First-principles data

* Cd2RuCl6 (C2/m): r2SCAN+rVV10 formation enthalpy -1.1 eV atom⁻¹
* AgZn6AlTe2S6 (Cm): hybrid DFT (HSE06) calculated energy band gap 2.3 eV
* Ni6IrAl6Si2 (R3m), spin-restricted: DFT (r2SCAN) mean atomic volume 12 Å³/atom
* pyrochlore La2Sn2O7, ion: Cu, by: interstitial, directions: 1: a search for hops corrected in HSE06 (with a learned potential, which alone relaxed some or all structures) HSE06-calculated migration energy E_m of Cu_i along the easiest route 1.70 eV
* (010) Mg3CdTe4 surface (Pmn21), against: water: band alignment (HSE06, as a correction to r2SCAN+rVV10) (remark: about 0.4 eV more on a face of like energy) CBM energy above the H⁺/H₂ level at pH 7 (HSE06) 0.80 eV
* Hf2CoPt5 (Amm2): DFT (r2SCAN) maximum local magnetic moment 1.79 Bohr magnetons, μ_0M_s 0.15 T, unsigned degree of spin polarisation at E_F 40 %, energy change from FM to the most stable non-FM ordering 10 meV per magnetic atom
* TlGeCl3 (Pna21): a search for surface states (r2SCAN+rVV10) (remark: may differ on a face or cut of like energy) calculated energy range of the band gap covered by surface states 0.09 eV, calculated intrusion of filled surface bands into the bulk gap 0.00 eV, calculated extent of unoccupied surface states into the band gap 0.09 eV
* Zr4TiN5 (I4/m), dilute Cu solute: DFT (r2SCAN) enthalpy of dissolution per Cu atom 0.66 eV, E_sol(Cu) at the solubility limit 0.66 eV, ΔV per Cu atom 2.4 Å³, change in heat of solution ΔH_sol on going from the elemental reference to saturation 0.00 eV
* CrTi23O48 (P1): DFT (r2SCAN) mean atomic volume 12 Å³/atom
* CaSnSe2 (I41/amd): r2SCAN+rVV10 mean atomic volume 27 Å³/atom
* YPd2 (I4/mmm): DFT (r2SCAN) rigidity modulus 23 GPa, Young's modulus E 66 GPa
* wolframite-type ScTaO4 (P2/c): DFT (r2SCAN) density ρ 6.89 g cm⁻³, decomposition energy (negative if stable) -71 meV per atom, cohesive energy 7.37 eV atom⁻¹